Calculated properties

Calculations on Au at an interstitial site in m-hafnium(IV) oxide (net spin 1 μB at charge +2 and 0 μB at charge +1) with DD-r2SCAN (remark: one charge is never the lowest (negative U); other motions may carry the capture; one vibration describes it poorly; such barriers missed their lab check, and real ones can be far lower) yield a ΔEb for e⁻ capture (Marcus), initial charge state +2 of 0.65 eV.
With HSE06 hybrid DFT, we obtain for a defect pair of a substitutional Au dopant and H at an interstitial site in elemental silicon (net spin 1 μB at charge +1 and 2 μB at charge 0) (remark: the spin is unsure; such barriers missed their lab check, and real ones can be far lower) a ΔEb for e⁻ capture (Marcus), initial charge state +1 of 1.84 eV and a Marcus activation energy for hole capture by the defect in charge state 0 of 0.05 eV.